DFT results

crystal & case & functional & remark & charge state stable throughout the band gap of In0.5Ga0.5As [e] \\
\hline
oxygen vacancy with an added hydrogen atom near the interface of Al2O3 deposited on cation-terminated In0.5Ga0.5As(001) & 0.1 Å inside In0.5Ga0.5As from interface 1, the cation-terminated top In0.5Ga0.5As (001) surface capped by Al2O3 & TASK & one site in one model; shallow levels aren't counted; the passivant doesn't stay bonded at the defect & 1 \\
P vacancy near the interface of coherently strained In0.5Ga0.5As on InP(001) & depth 8.2 Å in InP from interface 1, 4 In nearest neighbours & HSE06 & one site in one model; shallow levels aren't counted & 1 \\